First-principles data

SrCaAl₂Si₂ in P-3m1 / DFT (r2SCAN) / zz component of the Sr electric-field-gradient tensor in its principal axis system: 0.81 ×10²¹ V/m² / asymmetry parameter of the electric field gradient at Sr: 0.00 / modulus of the strontium nuclear quadrupole coupling e²Qq/h: 5.94 MHz / highest Sr NQR frequency: 0.990 MHz / zz component of the Ca electric-field-gradient tensor in its principal axis system: 0.52 ×10²¹ V/m² / asymmetry parameter of the electric field gradient at Ca: 0.00
Ba2Au4Ge3Si in P-4m2 / DFT (r2SCAN) / zz component of the Ba electric-field-gradient tensor in its principal axis system: 1.55 ×10²¹ V/m² / asymmetry parameter of the electric field gradient at Ba: 0.34 / modulus of the barium nuclear quadrupole coupling e²Qq/h: 8.83 MHz / highest Ba NQR frequency: 4.50 MHz / zz component of the Si electric-field-gradient tensor in its principal axis system: -3.07 ×10²¹ V/m² / asymmetry parameter of the electric field gradient at Si: 0.00
YMg₈Cu₄ in I4/mmm / DFT (r2SCAN) / nearest-neighbour Cu–Cu distance: 2.68 Å / shortest Mg–Cu distance: 2.74 Å / shortest Y–Mg distance: 3.23 Å
La₂Pd₃CuSn₄ in P-4m2 / DFT (r2SCAN) / zz component of the La electric-field-gradient tensor in its principal axis system: 4.74 ×10²¹ V/m² / asymmetry parameter of the electric field gradient at La: 0.33 / modulus of the lanthanum nuclear quadrupole coupling e²Qq/h: 23.6 MHz / highest La NQR frequency: 5.01 MHz / zz component of the Cu electric-field-gradient tensor in its principal axis system: -0.72 ×10²¹ V/m² / asymmetry parameter of the electric field gradient at Cu: 0.00
ZrRh₂Pt₈ in C2/m / DFT (r2SCAN) / DOS at E_F with SOC: 1.13 per eV per atom / cohesive energy per atom with spin-orbit coupling (SOC): 5.59 eV/atom
Ca2YOsO6 in P21/c / DFT (r2SCAN) / average net Bader charge per Ca atom: 1.60 e / average net Bader charge per Y atom: 2.20 e / average net Bader charge per Os atom: 2.35 e / average net Bader charge per O atom: -1.29 e
MnRh₂Ir in I4/mmm, iridium-193 Mössbauer spectra / DFT (r2SCAN) / δ_IS (Ir, rel. to Ir metal): 0.65 mm/s
KTl2Cl4 in C2/m / r2SCAN+rVV10 / average net Bader charge per K atom: 0.86 e / average net Bader charge per Tl atom: 0.90 e / average net Bader charge per Cl atom: -0.67 e